Compound  Symmetry  System  Method  Remark  Result  experiment
VNbO$_4$  Pbcn, no. 60  Ni-on-vanadium substitution (Ni$_{\mathrm{V}}$), 1 in every 8 substituted  PBEsol  -  electronic density of states near the Fermi level (within about 0.4 eV) 0.385 states/eV per atom; spin polarisation in the vicinity of the Fermi level 52.37 %; net spin magnetic moment per cell 14.5 μB; maximum atom-resolved spin moment 1.377 μB  -
MgHg$_2$Se$_3$  Imm2, no. 44  (100) facet, 8.6 Å thick  HSE06  -  average nearest-neighbour interatomic distance 2.565 Å; film thickness t from the outermost nuclear positions 6.929 Å; minimum atomic pair distance r$_{min}$ 2.522 Å  -
CoNi$_4$Al$_5$  C2/m, no. 12  -  PBEsol  -  bulk modulus K 177 GPa  -
SiO$_2$  I$\bar{4}$2d, no. 122  -  LDA  -  theoretical largest spacing between adjacent energy levels near the Fermi level 5.758 eV; theoretical E$_{LUMO}$ − E$_{HOMO}$ 5.758 eV  SiO2 (quartz, P3121): band gap 9.0 eV (approximate)
CuO  P4$_2$/mmc, no. 131  -  HSEsol  -  electronic density of states near the Fermi level (within about 0.4 eV) 0.380 states/eV per atom  -
ilmenite-type ZnSnO$_3$  R$\bar{3}$, no. 148  Mn-on-Sn substitution (Mn$_{\mathrm{Sn}}$), 1 in every 8 substituted  PBEsol  -  energy of substitution -0.03 eV  -
RuCo$_3$Si$_8$  Fmmm, no. 69  neutral Si-on-Co antisite (Si$_{\mathrm{Co}}$) (site 2 of 2), 24 atoms per supercell  HISS  -  electronic density of states near the Fermi level (within about 0.4 eV) 0.205 states/eV per atom  -
MgPd$_2$Cu  P4/mmm, no. 123  Zn-on-Pd substitution (Zn$_{\mathrm{Pd}}$), 1 in every 16 substituted  r2SCAN  -  unit-cell parameter a 4.034 Å; unit-cell edge length c 3.503 Å; avg. dopant–NN distance (14 neighbors) 2.836 Å; relative change in mean atomic volume 0.368 %  -
LaIrSbO6  P312  (11-20) surface, 5.3 Å film  HSE06  -  magnetization M 0.11 Bohr magnetons per atom  -
Ba$_2$IrPt$_3$Ge$_4$  P$\bar{4}$m2, no. 115  neutral Ba self-interstitial (Ba$_{\mathrm{i}}$), 30-atom host supercell, chemical potentials taken from the elemental phases  r2SCAN+SOC  doubtful: it includes the strain energy of another functional's geometry  formation enthalpy 3.55 eV  -
CaRhIrSn2  P4/nmm  (100) surface, 8.8 Å film  HSE06  doubtful: it includes the strain energy of another functional's geometry  E$_{surf}$ 1.08 J m-2  -
ScPd$_{14}$Ag  P4/mmm, no. 123  neutral O in an interstitial position (O$_{\mathrm{i}}$), 32 atoms per supercell  HSE03  -  electronic density of states near the Fermi level (within about 0.4 eV) 0.807 states/eV per atom  -
ScCuOS  P4/nmm, no. 129  (100) facet, 14.4 Å thick  HSE06  doubtful: the cells may differ in a second way, such as a distortion that only some of them made, so their differences needn't come from the stated change  theoretical energy band gap 2.67 eV  -
Sr$_4$GeTeI$_2$  P2/m, no. 10  neutral I self-interstitial (I$_{\mathrm{i}}$), 32-atom host supercell, chemical potentials taken from the elemental phases  PBEsol  -  formation enthalpy -1.20 eV  -
HfW$_3$C$_4$  C2/m, no. 12  (010) facet, 7.8 Å thick  r2SCAN  -  work function φ 4.15 eV  -
Zr$_6$IrSb$_2$  P31m, no. 157  neutral Zr self-interstitial (Zr$_{\mathrm{i}}$), 27 atoms per supercell  r2SCAN  -  electronic density of states near the Fermi level (within about 0.4 eV) 0.691 states/eV per atom  -